Calculated properties

| compound | system | theory | remark | result |
|---|---|---|---|---|
| In-Ga-Zn oxide (amorphous, 2:1:3 metal atomic ratio) | O atom (bonded to 3 In; to 3 In and 1 Zn without the defect; 3.37 Å from the defect) at an O vacancy with one H 3.6 Å away (charge -1; as H on metal; the missing O was bonded to 1 In, 2 Ga and 1 Zn; the metals nearest to the vacant site are Ga at 1.3 Å, In at 1.7 Å, Zn at 2.7 Å, Ga at 3.1 Å and Zn at 3.3 Å) | HSE06 on r²SCAN geometries | such values missed their lab check; a learned potential made the glass; metals trap two of the electrons, and in HSE06 such forms are almost never as stable as charge +1 | ¹⁷O QCC (C_Q) 3.55 MHz |
| a-In-Zn-O (cation ratio In:Zn = 1:3) | O atom (neighbours Zn at 1.90 Å (which has 4 O), Zn at 1.94 Å (4 O), Zn at 1.98 Å (4 O), Zn at 2.25 Å (5 O); 2.56 Å from the defect) at interstitial H (charge -1; as H on metal; nearest metals In at 1.8 Å, Zn at 2.5 Å, Zn at 2.6 Å, Zn at 2.7 Å and Zn at 3.2 Å) | HSE06 on r²SCAN geometries | such values missed their lab check; a learned potential made the glass; usually not the lowest form at this charge | ¹⁷O QCC (C_Q) 2.73 MHz; quadrupole asymmetry parameter η 0.72 |